{"compound": "WC2SiO8", "space_group": "Pm", "method": "r²SCAN", "average C-site bond length (6 nearest neighbors) [Å]": 1.991}